Simulation summary

crystal, space group, system, theory, remark, result
gallium mononitride, -, "Ru_{Ga}, net spin 0 μB at charge +1 and 1 μB at charge 0", HSE06 hybrid DFT, such energies were too low in their lab check, vertical emission energy if radiative (electron capture at charge +1) 0.14 eV; vertical photoionization energy (electron release from charge 0) 1.45 eV; vertical emission energy if radiative (hole capture at charge 0) 1.76 eV; vertical photoionization energy (hole release from charge +1) 3.07 eV
m-zirconium(IV) oxide, -, "v_{O}, on the O site with 4 Zr neighbours at a mean 2.21 Å, net spin 1 μB at charge +1 and 0 μB at charge 0, in a metastable form at charge +1", HSE06 hybrid DFT, the host also self-traps holes; such energies were too low in their lab check, vertical emission energy if radiative (hole capture at charge 0) 2.79 eV; vertical photoionization energy (hole release from charge +1) 4.58 eV
hexagonal lanthanum sesquioxide, No. 164, "Zr_{La}, net spin 1 μB at charge 0 and 0 μB at charge -1", HSE06 hybrid DFT, the host also self-traps holes; such energies were too low in their lab check, vertical emission energy if radiative (hole capture at charge -1) 3.92 eV
monoclinic hafnium(IV) oxide, -, "Rh_{Hf}, net spin 2 μB at charge +1 and 1 μB at charge 0", HSE06 hybrid DFT, the spin is unsure; such energies were too low in their lab check, vertical emission energy if radiative (electron capture at charge +1) 3.99 eV; vertical photoionization energy (electron release from charge 0) 5.55 eV